Computed values

Task: estimate the PBEsol ΔSCF on r2SCAN+rVV10 geometries result for a surface Hf atom (bonded to 6 O and H, and to C of the adsorbate; 0.8 Å below the adsorbate-free surface's top heavy atom) beside intact adsorbed GaEt3 on clean m-HfO2(-111) (adsorbed at an areal density of 0.76/nm²) (remark: its lab check passed, but had no case like this; its calibration, in a metal, may not carry over; less sure for a transition metal in a compound).
Answer: E_B(Hf 4f7/2) (adsorbate-free surface E_vac = 0, calibrated to one experimental line) 21.26 eV

Task: estimate the HSE06 ΔSCF on r2SCAN+rVV10 geometries result for a Hf atom (in C7H11HfN; bonded to N and 5 C, and to 2 O of the surface) of the adsorbed product of the step O-H* + O-Hf(C5H5)(NMe2)2* → (O)2Hf(C5H5)(NMe2)* + HNMe2 (earlier: HfCp(NMe2)3 binds at O-H and loses NMe2 as HNMe2) on amorphous SiO2 with 4.1 OH per nm² (coverage 0.69 per nm²) (remark: its lab check passed, but had no case like this; one small patch, and a learned potential made the glass; the surface is metastable, as it has a lower form; its calibration, in a metal, may not carry over; the product may have lower forms; less sure for a transition metal in a compound).
Answer: E_B(Hf 4f7/2) (adsorbate-free surface E_vac = 0, calibrated to one experimental line) 22.40 eV